DFT results

crystal, space group, case, functional, remark, ⁶⁹Ga principal hyperfine coupling constant (smallest in magnitude) [MHz], intermediate-magnitude principal value of the ⁶⁹Ga hyperfine tensor [MHz], largest-magnitude principal value of the ⁶⁹Ga hyperfine tensor [MHz]
wurtzite GaN, P63mc, "interstitial Fe, charge +3, spin 5/2, about C3v symmetry, nucleus: Ga with 4 N at 1.88 to 2.06 Å and 1 Fe at 2.54 Å, 2.54 Å from the atom with the most spin, mean of 3 alike", HSE06, the isotropic part lacks core polarization, -6.89, -6.98, -8.51